DFT results

Calculations on Sc2NCl (R-3m) with DFT (r2SCAN) yield a density of 3.86 g/cm³, an energy above competing phases of 120 meV/atom, a cohesive energy of 5.38 eV/atom and a states at Fermi level of 0.37 per eV per atom.
With r2SCAN+D4, we obtain for ordered W0.5Mo0.5O3 (Pm) a density of 6.24 g/cm³ and an energy above competing phases of 52 meV/atom.
Calculations on K2HfB6O12 (R-3) with DFT (r2SCAN) yield a density of 3.36 g/cm³ and a cohesive energy of 6.53 eV/atom.
With r2SCAN+rVV10, we obtain for AgGaSiTe4 (I-4) a density of 5.62 g/cm³, an energy above competing phases of -12 meV/atom and a cohesive energy of 3.22 eV/atom.
With r2SCAN+rVV10, we obtain for ZnBr3Cl (P2_1/m) a density of 4.04 g/cm³, an energy above competing phases of 15 meV/atom and a cohesive energy of 2.18 eV/atom.
With r2SCAN+rVV10, we obtain for sinhalite (MgAlBO4) a density of 3.48 g/cm³, an energy above competing phases of -16 meV/atom and a cohesive energy of 6.40 eV/atom. Measurements on it find a density of 3.49 g/cm³ (sinhalite).
Calculations on β-SrCN2 (R-3m) with DFT (r2SCAN) yield a density of 3.08 g/cm³, an energy above competing phases of -415 meV/atom and a cohesive energy of 5.73 eV/atom.
With DFT (r2SCAN), we obtain for Mo3Te2O15 (Cc) a density of 5.31 g/cm³, an energy above competing phases of 25 meV/atom and a cohesive energy of 4.79 eV/atom.